| Crystal | Symmetry | System | Theory | Result |
|---|---|---|---|---|
| Pd4FeMn3 | P2/m, #10 | +1% biaxial strain in the (001) plane, other dimensions held | PET-OMat-S (machine-learned potential) | energy relative to the unstrained cell 2.613 meV/atom; mean in-plane stress, positive in tension 2.776 GPa |
| ZnIr7 | Fm-3m, #225 | - | PBEsol | formation energy -0.02 eV/atom |
| Mg5BeS3Se3 | P3m1 | - | LDA | theoretical smallest direct gap 2.622 eV |
| Zr3CuAs | Cmcm | - | BEEF-vdW | volume 20.6 Å³/atom |